Task: estimate the DFT-LDA result for a 2D sheet of Sb2Te3.
Answer: electron affinity 4.28 eV

Q: What does DFT (PBEsol) give for a neutral In vacancy (site 1 of 2) in ScInN2 (space group P2/m) (24-atom cell)?
A: The total spin moment per cell is 1.046 μ_B and the max. atomic spin moment m_s is 0.189 μ_B.

Q: What does DFT-LDA give for a 2D sheet of PtSnSe4 (space group P2/m) (2-layer stack)?
A: The ionization potential is 5.51 eV.

Q: What does DFT (PBEsol) give for Ga2AlInAsPSb2 (space group Cm)?
A: The V/N is 26.2 Å³/atom.

Task: estimate the PBEsol+D3(BJ) result for GaInSe2 (space group P-3m1).
Answer: calculated band gap E_g 0.37 eV

Q: What does HSE06@PBE give for the (010) surface of Pb2SnSe2Te (space group Imm2) (9.3 Å film)?
A: The calculated band gap E_g is 0.73 eV.

Task: estimate the HSE06 hybrid DFT result for a 2D sheet of BiSbTe3 (space group R3m) (2-layer stack).
Answer: calculated E_g (direct) 0.732 eV

Q: What does HSE06@PBE give for Ga2SeS (space group P3m1)?
A: The calculated band gap E_g is 1.91 eV.

Q: What does DFT (PBEsol) give for cubic Heusler Mn3Ge (remark: doubtful)?
A: The electronic DOS in a window of about ±0.2 eV centered on the Fermi energy is 0.734 states/eV per atom, the average band velocity magnitude at E_F is 1.899 10⁵ m/s, the near-E_F spin polarization is 86.56 % and the max. atomic spin moment m_s is 2.509 μ_B.
In experiments on Mn3Ge (hexagonal, P63/mmc), the ordered moment is 2 μB (for Mn, neutron diffraction).

Q: What does r2SCAN meta-GGA give for Au_Rh in RhZr2 (space group I4/mcm) (1 out of 8)?
A: The unit-cell parameter a is 6.542 Å, the lattice parameter c is 5.599 Å, the mean distance between the dopant and its 10 nearest neighbours is 2.857 Å and the volume change per atom is 0.544 %.

Task: estimate the PBE+D3(BJ) result for a 2D sheet of MoWS4 (space group Cm) (layer number N = 1).
Answer: electron affinity 3.98 eV

Task: estimate the CHGNet 0.3.0 (machine-learned potential) result for the (110) surface plane of chalcopyrite GaLiTe2 (film 9.1 angstroms in thickness).
Answer: surface energy per unit area 0.18 J/m2

Q: What does DFT (PBEsol) give for the (010) surface of SrSnS2 (space group P21/c) (17.5 Å film)?
A: The surface energy per unit area is 0.29 J/m2.

Q: What does revPBE give for Sn3SiGeC3 (space group P3m1) (remark: doubtful: it includes the strain energy of another functional's geometry)?
A: The E_form is 0.46 eV per atom.

Task: estimate the DFT (PBEsol) result for Pt2GeSi (space group P2_1/m).
Answer: minimum nearest-neighbour distance 2.404 Å

Q: What does DFT (PBEsol) give for the (010) surface of Ge2Sb2Te5 (space group Cm) (6.0 Å film)?
A: The average nearest-neighbour interatomic distance is 2.736 Å, the z_max − z_min of the slab's atomic positions is 3.619 Å and the minimum nearest-neighbour distance is 2.682 Å.

Task: estimate the r2SCAN meta-GGA result for MgO.
Answer: E_form -3.04 eV per atom
As measured, it has a formation enthalpy of -601.24 kJ/mol (periclase, 298.15 K).

Task: estimate the MACE-MPA-0 (machine-learned potential) result for Ti2CN (space group R-3m).
Answer: E_form -1.37 eV per atom

Q: What does PBEsol0 give for Cs2S3 (space group Cmc21)?
A: The calculated largest eigenvalue gap in the neighborhood of the Fermi level is 3.129 eV and the calculated energy gap between occupied and unoccupied states is 3.129 eV.

Task: estimate the PET-OMAD-S (machine-learned potential) result for Sn2GeSi3N8 (space group Pm).
Answer: polycrystalline longitudinal elastic wave velocity v_l 6.833 km/s, polycrystalline transverse sound velocity 3.714 km/s and Debye temperature (elastic) 530.3 K

Task: estimate the rev-vdW-DF2 result for the (110) surface plane of MoWSi4 (space group Cmme) (film 7.8 angstroms in thickness).
Answer: electron work function 5.02 eV

Task: estimate the DFT (PBE) result for the (11-20) surface plane of OsMo (space group P-6m2) (film 9.6 angstroms in thickness).
Answer: electron work function 3.91 eV

Q: What does MACE-MPA-0 (machine-learned potential) give for the (10-10) surface plane of Fe2P-type Pt2Ge (film 5.9 angstroms in thickness)?
A: The surface energy per unit area is 1.28 J/m2.

Q: What does DFT (PBE) give for the (001) surface of ReSTe (space group F-43m) (15.3 Å film)?
A: The electron work function is 4.72 eV.